DFT results

We ran HSE06 with spin–orbit coupling on holes in AsCuIn2S2 (I-4m2) and found that its Seebeck coefficient (1e+18 cm⁻³ doping, 600 K) is 654 μV K⁻¹, its Seebeck coefficient (1e+19 cm⁻³ doping, 600 K) is 476 μV K⁻¹, its Seebeck coefficient (1e+20 cm⁻³ doping, 600 K) is 286 μV K⁻¹ and its Seebeck coefficient (1e+21 cm⁻³ doping, 600 K) is 122 μV K⁻¹.
We ran r2SCAN+U on B2CoO6Sr2 (C2/m) (for T = 600 K) and found that its Γ_4ph as a percentage of Γ_total for heat-carrying phonons is 15.
We ran HSE06 with spin–orbit coupling on NiPd3S4 (P42/m) and found that its thermoelectric power of the undoped crystal at 600 K is -294 μV K⁻¹ and its thermoelectric power of the undoped crystal at 900 K is -344 μV K⁻¹.
When Br2CsF (P4/mmm) is calculated with r2SCAN+rVV10 shifted to the HSE06 gap, the Abbe number is 14.
When CrNi5 (Amm2) is calculated with r²SCAN, the E above hull is 62 meV atom⁻¹, the cohesive energy (E_coh) is 4.40 eV atom⁻¹, the electronic density of states at the Fermi level N(E_F) is 1.31 per eV per atom, the bare electronic specific heat coefficient γ is 18.48 mJ/(mol K²) and the ρ is 8.78 g cm⁻³.
We ran r²SCAN on Pd12AuIn3 (P4/mmm) and found that its principal EFG component V_zz at the Au site is 1.06 ×10²¹ V/m², its (V_xx − V_yy)/V_zz at the Au site is 0.00, its Au NQCC (absolute value) is 14.0 MHz and its max. NQR freq. (Au) is 6.98 MHz.
When Nb on Mo's site in Y2MoO3(SeO3)3 (P-1) (in the growth that favours it most) is calculated with r2SCAN with HSE06 band edges (remark: further charges may be stable), the formation energy at the VBM for charge state -1 is 2.85 eV.
When the 193Ir Mössbauer spectrum of RhIrPdPt (R3m) is calculated with r²SCAN, the nuclear quadrupole splitting of Ir is 1.07 mm/s, the principal EFG component V_zz at the Ir site is 6.91 ×10²¹ V/m² and the (V_xx − V_yy)/V_zz at the Ir site is 0.00.